1. LuSi$_{2}$NbO$_{8}$ (space group I$\bar{4}$m2): DFT (r2SCAN) (remark: doubtful) electron effective mass m* 2.33 m0
2. Ba4ZnO5 (space group I4): DFT (r2SCAN) electron effective mass m* 0.42 m0
3. NaLiO$_{2}$ (space group P$\bar{6}$m2): DFT (LDA) electron effective mass m* 0.65 m0
4. CdAgCl$_{3}$ (space group P$\bar{3}$1m): r2SCAN-L electron effective mass m* 0.35 m0
5. CaGeF6 (space group R-3m): DFT (LDA) electron effective mass m* 0.56 m0
6. trigonal Li₂AgIrCl₆ (space group P-3m1): DFT (LDA) electron effective mass m* 1.20 m0
7. Cs$_{2}$KMoBrF$_{5}$ (space group I4mm): DFT (PBEsol) electron effective mass m* 4.06 m0
8. NaLiLaYTe$_{4}$ (space group P2/m): DFT (r2SCAN) (remark: doubtful) electron effective mass m* 0.47 m0
9. La2YCuO6 (space group P2/m): r2SCAN+D3(BJ) electron effective mass m* 2.00 m0
10. SrSnP$_{2}$O$_{8}$ (space group C2/m): DFT (PBEsol) electron effective mass m* 0.64 m0
11. MgAu$_{2}$SiSSe$_{3}$ (space group Cm): DFT (r2SCAN) electron effective mass m* 0.24 m0
12. BaCd$_{2}$Pb$_{3}$S$_{6}$ (space group C2/m): DFT (r2SCAN) electron effective mass m* 0.26 m0
13. TaNbO$_{2}$I$_{6}$ (space group Cm): r2SCAN+D3(BJ) (remark: doubtful) electron effective mass m* 5.75 m0
14. LiSr$_{2}$AsO (space group P4/mmm): DFT (r2SCAN) electron effective mass m* 0.21 m0
15. SrB$_{2}$HfO$_{6}$ (space group R$\bar{3}$c): AM05 electron effective mass m* 1.42 m0
16. Al$_{4}$AsP$_{3}$ (space group Pmm2): DFT (r2SCAN) electron effective mass m* 0.31 m0
17. Ti2Ru3P2 (space group R3m): DFT (PBEsol) electron effective mass m* 0.72 m0
18. Pb$_{2}$CdSnSe$_{4}$ (space group R3m): WC (remark: doubtful: the gap is so narrow that the bands may be inverted) electron effective mass m* 0.12 m0
19. HgGa$_{2}$Se$_{2}$ (space group R$\bar{3}$m): DFT (LDA) electron effective mass m* 0.23 m0
20. Rb$_{5}$LiSOTe (space group P4mm): r2SCAN+D3(BJ)-ATM electron effective mass m* 0.40 m0
21. NaCd$_{2}$GaSe$_{4}$ (space group I$\bar{4}$2m): DFT (r2SCAN) electron effective mass m* 0.15 m0
22. Cs$_{2}$Cd$_{2}$SPo$_{2}$ (space group C2/m): mBEEF electron effective mass m* 0.19 m0
23. Mg$_{3}$ZnGe$_{4}$As$_{8}$ (space group P1): HISS electron effective mass m* 0.13 m0
24. Ba$_{2}$AlO$_{3}$Cl (space group P4/nmm): DFT (r2SCAN) electron effective mass m* 0.59 m0
25. CaZnPH (space group R$\bar{3}$m): rev-vdW-DF2 electron effective mass m* 0.44 m0
26. RbCa2O6At (space group R-3): EV93 electron effective mass m* 0.87 m0
27. In2AlP2As (space group Cm): DFT (PBEsol) electron effective mass m* 0.08 m0
28. NiNbVO6 (space group P1): DFT (PBEsol) (remark: doubtful) electron effective mass m* 7.00 m0
29. NaGeAs (space group R3m): N12 electron effective mass m* 0.25 m0
30. NaAgLiRhH6 (space group P3m1): DFT (r2SCAN) electron effective mass m* 0.54 m0
31. Sn$_{2}$PtS$_{3}$Se$_{3}$ (space group P3m1): mTASK electron effective mass m* 0.48 m0
32. Cs$_{2}$CaI$_{2}$Cl$_{2}$ (space group I4/mmm): vdW-DF3-opt2 electron effective mass m* 0.43 m0